Simulation summary

Sn3Si [Imm2]; r2SCAN meta-GGA; longest distance from Sn to its first shell of neighbours: 2.856 Å
monoclinic Cu2Ni3Sn2 [C2/m, #12], ε_biax = +0.75% in the (001) plane; r2SCAN meta-GGA; longest distance from Sn to its first shell of neighbours: 2.596 Å; strain normal to the (001) plane: -0.765 %
eta-AuSn4 [Ccce, #68]; r2SCAN meta-GGA; longest distance from Sn to its first shell of neighbours: 3.069 Å
monoclinic Sn3GeTe4 [P2/c, #13], uniaxial strain ∥ [001]: +1.5%; r2SCAN meta-GGA; longest distance from Sn to its first shell of neighbours: 3.402 Å; mean transverse strain: -0.377 %
orthorhombic Pb2CSn [Ama2, #40], ε_biax = +1% in the (001) plane; r2SCAN meta-GGA; longest distance from Sn to its first shell of neighbours: 2.143 Å; strain normal to the (001) plane: -0.328 %
orthorhombic Pb4Ge3Sn [Cmm2, #35], ε_biax = +1% in the (100) plane; r2SCAN meta-GGA; longest distance from Sn to its first shell of neighbours: 2.916 Å; strain normal to the (100) plane: -1.007 %
monoclinic SnGe3Se3Te [Pm, #6], ε_biax = -1.2% in the (001) plane; r²SCAN+rVV10; longest distance from Sn to its first shell of neighbours: 2.901 Å; strain normal to the (001) plane: 0.620 %
SnS2 [P21/c], -1% biaxial strain in the (100) plane; HSE06+D3; longest distance from Sn to its first shell of neighbours: 2.414 Å; strain normal to the (100) plane: 0.438 %
orthorhombic Pb4SnSe2Te3 [Imm2, #44], ε_biax = +3% in the (010) plane; HSE06 hybrid DFT; longest distance from Sn to its first shell of neighbours: 3.299 Å; strain normal to the (010) plane: -0.438 %
monoclinic TiSnS2Se2 [Cm, #8], uniaxial strain ∥ [010]: -1.6%; r²SCAN+D3(BJ); longest distance from Sn to its first shell of neighbours: 2.701 Å; mean transverse strain: 0.472 %
orthorhombic Ba2RhPdSn4 [Amm2, #38], at a pressure of 1.5 GPa; r2SCAN meta-GGA; longest distance from Sn to its first shell of neighbours: 3.159 Å; change in volume: -2.574 %
herzenbergite (stannous sulfide), ε_biax = -1.6% in the (001) plane; r2SCAN meta-GGA; longest distance from Sn to its first shell of neighbours: 2.646 Å; strain normal to the (001) plane: 2.430 %